DFT results

Q: What does r2SCAN give for alpha-OsP4?
A: The mean on-site interatomic force constant (IFC) for Os is 329 N/m and the mean on-site interatomic force constant (IFC) for P is 274 N/m.

Q: What does r2SCAN give for the niobium rhodium silicide NbRhSi (space group Pnma, orthorhombic)?
A: The mean on-site interatomic force constant (IFC) for Nb is 196 N/m, the mean on-site interatomic force constant (IFC) for Rh is 236 N/m and the mean on-site interatomic force constant (IFC) for Si is 224 N/m.

Task: estimate the r2SCAN result for Li4MoO5 (space group P-1).
Answer: mean on-site interatomic force constant (IFC) for Li 58 N/m, mean on-site interatomic force constant (IFC) for Mo 661 N/m and mean on-site interatomic force constant (IFC) for O 219 N/m

Q: What does r²SCAN+U give for NaNiAsO4 (space group R-3, rhombohedral)?
A: The mean on-site interatomic force constant (IFC) for Na is 37 N/m, the mean on-site interatomic force constant (IFC) for Ni is 215 N/m, the mean on-site interatomic force constant (IFC) for As is 777 N/m and the mean on-site interatomic force constant (IFC) for O is 259 N/m.

Task: estimate the r²SCAN+U result for the cobalt manganese oxide CoMn4O8 (space group C2/m, monoclinic).
Answer: mean on-site interatomic force constant (IFC) for Co 469 N/m, mean on-site interatomic force constant (IFC) for Mn 341 N/m and mean on-site interatomic force constant (IFC) for O 224 N/m

Q: What does r2SCAN give for the potassium lithium vanadium oxide K2LiVO4 (space group C2/m, monoclinic)?
A: The mean on-site interatomic force constant (IFC) for K is 42 N/m, the mean on-site interatomic force constant (IFC) for Li is 75 N/m, the mean on-site interatomic force constant (IFC) for V is 834 N/m and the mean on-site interatomic force constant (IFC) for O is 225 N/m.

Task: estimate the r2SCAN result for BaBe2(BO3)2 (space group Fddd, orthorhombic).
Answer: mean on-site interatomic force constant (IFC) for Ba 84 N/m, mean on-site interatomic force constant (IFC) for Be 269 N/m, mean on-site interatomic force constant (IFC) for B 663 N/m and mean on-site interatomic force constant (IFC) for O 373 N/m

Q: What does r²SCAN+rVV10 give for ordered Mg0.5Hg0.5Se (space group P1, triclinic)?
A: The mean on-site interatomic force constant (IFC) for Mg is 86 N/m, the mean on-site interatomic force constant (IFC) for Hg is 78 N/m and the mean on-site interatomic force constant (IFC) for Se is 106 N/m.